{"formula": "tetragonal Ba₂Bi", "sg": "I4/mmm", "case": "(100) slab, 5.2 Å thin film", "xc": "r²SCAN", "work function φ [eV]": 2.03}
{"formula": "trigonal RhTiZn", "sg": "P3̄m1", "case": "(112̄0) slab, 4.3 Å thin film", "xc": "HSE06", "remark": "doubtful: it includes the strain energy of another functional's geometry", "γ_surf [J/m²]": 1.67}
{"formula": "tetragonal CoRu₂Sc₃", "sg": "P4/mmm", "case": "(110) slab, 8.9 Å thin film", "xc": "r²SCAN", "mean distance to the closest neighbouring atom [Å]": 2.651, "slab thickness between the outermost nuclei [Å]": 6.669, "min. internuclear distance [Å]": 2.549}
{"formula": "W2S3Te", "sg": "C2/m", "case": "sheet, 1 layer", "xc": "PET-OMAD-S+D3(BJ) (machine-learned potential)", "energy of cleavage [J/m²]": 0.90}
{"formula": "Ir2AuTe4", "sg": "Fd-3m", "case": "P substituting for Te, 1 in 32", "xc": "r²SCAN", "mean density of states in a window of roughly ±0.4 eV centred on E_F [states/eV per atom]": 0.373}
{"formula": "YScSe2", "sg": "P-3m1", "case": "(11-20) surface, 9.5 Å film", "xc": "HSE06", "remark": "doubtful: it includes the strain energy of another functional's geometry", "γ_surf [J/m²]": 0.94}
{"formula": "rhombohedral S₂Ta", "sg": "R3̄m", "case": "gallium substitutional on tantalum, 1 out of 8", "xc": "rVV10", "mean density of states in a window of roughly ±0.4 eV centred on E_F [states/eV per atom]": 0.448}
{"formula": "YRuRhSn", "sg": "F-43m", "xc": "PET-MAD-S 1.6 (machine-learned potential)", "bulk modulus K [GPa]": 146}
{"formula": "B2 ScPt", "sg": "Pm-3m", "case": "(110) surface, 13.8 Å film", "xc": "r²SCAN", "work function φ [eV]": 3.61}
{"formula": "trigonal BaBi₂Li₂Sr", "sg": "P3̄m1", "case": "(112̄0) slab, 9.9 Å thin film", "xc": "HSE12s", "electron affinity χ [eV]": 2.51}
{"formula": "orthorhombic GeNi₂Si", "sg": "Pmc2₁", "case": "(010) slab, 16.9 Å thin film", "xc": "PBEsol", "calculated VBM–CBM gap [eV]": 0.00}
{"formula": "O₈P₂W", "case": "nitrogen substitutional on phosphorus in a sheet, 1 out of 6", "xc": "HSE06", "calculated largest gap near E_F [eV]": 2.931, "calculated gap between the highest occupied and lowest unoccupied levels [eV]": 2.931}
{"formula": "trigonal AlCo₂Si₂", "sg": "P3̄m1", "case": "arsenic substitutional on aluminum, 1 out of 6", "xc": "r²SCAN", "substitution energy [eV]": 1.45}
{"formula": "tetragonal Rh₄TiZr₃", "sg": "P4/mmm", "case": "(110) slab, 11.0 Å thin film", "xc": "PET-OMAD-S (machine-learned potential)", "γ_surf [J/m²]": 1.61}
{"formula": "VSn2Se6", "sg": "R-3", "case": "sheet, 1 layer", "xc": "HSE06+D3(BJ)", "remark": "not the ground state; doubtful: it includes the strain energy of another functional's geometry", "ΔH_f [eV atom⁻¹]": -0.29}
{"formula": "orthorhombic Ge₂Sn", "sg": "Pmm2", "case": "neutral interstitial fluorine, 24-atom supercell", "xc": "r²SCAN", "maximum host-atom displacement [Å]": 0.131}